Simulation summary

compound & space group & theory & remark & result \\
\hline
Dy₅Tl₃ & P6₃/mcm & r2SCAN & - & mass density 10.26 g/cm3; formation energy with respect to competing phases 14 meV/atom; density of states at the Fermi level 1.07 per eV per atom \\
Ge₂Te₂S & Fdd2 & HSE06 & - & theoretical bandgap 2.2 eV \\
ordered Cd₀.₁₂₅Zn₀.₈₇₅Se & F4̄3m & r2SCAN & no self-trapped carrier was found & hole self-trapping energy 0.00 eV \\
LiAg₇Au₈F₃₂ & I422 & PBE0 & - & theoretical bandgap 4.2 eV \\